Computed values

[r²SCAN+D3(BJ)] AsOF (P1̄, no. 2), 4 GPa: volume = 13.0 Å³/atom
[optB88-vdW] TiMg (P4/nmm): volume = 19.3 Å³/atom
[r2SCAN meta-GGA] In₂Al₃Sb₅ (R3m, no. 160) (remark: doubtful): lattice thermal conductivity along the c axis at 300 K = 10.49 W/(m K)
[r²SCAN+rVV10] HfPt₄S₁₀ (C2/m, no. 12): hole mass (harmonic mean over directions) = 2.131 m_e
[HSE06 hybrid DFT] Ga₃Al₂N₂P₃ (I4̄m2, no. 119): theoretical smallest direct gap = 0.782 eV
[BLYP] PbSi4C5 (I-4m2) (remark: doubtful: it includes the strain energy of another functional's geometry): formation energy = 0.17 eV/atom
[HSE06 hybrid DFT] CsRb₂MnO₄ (I4̄, no. 82) (remark: without LO-TO splitting): highest zone-center phonon frequency = 818 cm-1
[HSE12] Mg₂LaAs₂ (P3̄m1, no. 164): volume = 24.0 Å³/atom
[PET-OMat-S (machine-learned potential)] Hf₃As₄ (I4̄3d, no. 220): longitudinal speed of sound in a polycrystal = 4.270 km/s, transverse speed of sound in a polycrystal = 2.214 km/s, elastic Debye temperature = 275.1 K
[GGA-PBEsol] Mg₃Zn₃GeO₈ (C2/m, no. 12): mean electron effective mass = 0.27 m_e
[GGA-PBEsol] LiNbO3-type ZnSnO3 (R3c), +4.5% uniaxial strain along [1-100], other dimensions held: theoretical smallest direct gap = 0.920 eV; vs experimental value: unstrained ZnSnO3 (R3c): band gap 3.4 eV
[r2SCAN meta-GGA] cotunnite hafnium oxide (Pnma, no. 62), (001) in-plane biaxial strain of +1.2%: lattice constant a = 5.607 Å, lattice constant b = 3.356 Å, lattice constant c = 6.404 Å, density = 11.60 g/cm³, mean distance to the nearest neighbour = 2.130 Å, shortest distance from Hf to its first shell of neighbours = 2.129 Å; vs experimental value: unstrained HfO2 (tetragonal, P42/nmc): density 10 g/cm³
[BLYP+U] SrSnP₂O₈ (C2/m, no. 12) (remark: doubtful): hole mass (harmonic mean over directions) = 2.131 m_e
[r2SCAN meta-GGA] La₂Fe₂Al₂C (C2/m, no. 12), (001) in-plane biaxial strain of -0.8%: longest distance from Al to its first shell of neighbours = 2.397 Å, strain normal to the (001) plane = 0.444 %
[r2SCAN meta-GGA] alpha-tungsten trioxide (P4/ncc, no. 130), uniaxial strain ε = -3% along [110]: lowest optical phonon at the zone centre (negative if imaginary) = -119.8 cm⁻¹
[r2SCAN meta-GGA] Mg₂CdZnO₄ (Cm, no. 8), +1% biaxial strain parallel to (001), zero out-of-plane strain: energy relative to the unstrained cell = 2.083 meV/atom, mean in-plane stress, positive in tension = 2.551 GPa
[r2SCAN meta-GGA] YPd₆Sb (P4/mmm, no. 123): lattice constant a = 5.703 Å, lattice constant c = 4.096 Å, density = 10.58 g/cm³, mean distance to the nearest neighbour = 2.837 Å
[rev-vdW-DF2] Bi₂Se₂ICl (Cm, no. 8) (remark: doubtful: it includes the strain energy of another functional's geometry): formation energy = -0.65 eV/atom
[HSE12] Pb₄Sn₂S₂Te₃Se (C2, no. 5) (remark: doubtful): hole mass (harmonic mean over directions) = 0.126 m_e
[HSE06 hybrid DFT] Sr₂NiAuP₂ (P6̄m2, no. 187): theoretical band gap = 0.00 eV
[PET-OMat-S (machine-learned potential)] ZrAu (Pmma, no. 51): formation energy = -0.54 eV/atom
[rev-vdW-DF2] SrMg3Cu2 (P6/mmm): density of states within about 0.2 eV of the Fermi level = 0.567 states/eV per atom
[r2SCAN meta-GGA] CuAl7 (P4/mmm), on the lattice of AgAl7: mean distance to the nearest neighbour = 2.798 Å, mean distance from the Cu site to its 12 nearest neighbours = 2.802 Å
[r2SCAN meta-GGA] Co₂TaSi₂ (I4/mmm, no. 139): theoretical band gap = 0.00 eV